First-principles data

RbSbSr (Pnma, No. 62) by r²SCAN+rVV10 → mean Bader charge (Rb) 0.70 e, mean Bader charge (Sr) 1.36 e, mean Bader charge (Sb) -2.06 e